Simulation summary

ZrTl$_{2}$Br$_{6}$ (C2/m, no. 12); LDA (remark: without LO-TO splitting); maximum zone-center phonon frequency (no LO-TO splitting) 231 cm⁻¹
ordered Hf$_{0.5}$Zr$_{0.5}$Sb$_{0.5}$As$_{0.5}$ (P6$_{3}$mc, no. 186), neutral antisite Sb on the As sublattice, 32-atom supercell, referenced to the pure elements; PET-MAD-S 1.6 (machine-learned potential); defect formation enthalpy ΔH$_{f}$ 1.60 eV
M-type lutetium tantalate (C2/c, no. 15), As atom occupying a Ta lattice site, 1 of 4 replaced; r2SCAN+rVV10; substitution energy 5.85 eV
Pb$_{4}$MgSe$_{5}$ (C2/m, no. 12); optPBE-vdW (remark: doubtful: it includes the strain energy of another functional's geometry); enthalpy of formation -0.72 eV per atom